crystal  system  method  remark  mean length of the stretching bonds [Å]
(101) surface of α-cristobalite SiO2 with 4.9 Q³ silanols/nm²  band of the O-H stretch of OH bonded to Hf (the higher in wavenumber of 2 such; one mode per cell) at the reacting site after the step Hf-O-H* + SiCl4 → Hf-O-SiCl3* + HCl (earlier: HfCl4 binds at O-H and loses Cl as HCl, then H2O replaces the grafted group's Cl with OH, releasing HCl (three times)), cell area 1.6 nm²  rev-vdW-DF2  the product may have lower forms  0.969
bare Si(001) slab with the (2×1) reconstruction  band of the Si-C stretch of CH3 bonded to Si (mixed with the wag of SiH2 bonded to C and Ge; one mode per cell) at the reacting site after the step SiH3CH3(g) → SiH2CH3* + H* (at neighbouring atoms of two dimers in one row (bare Si and bare Ge)), cell area 2.4 nm²  rev-vdW-DF2  the product may have lower forms  1.883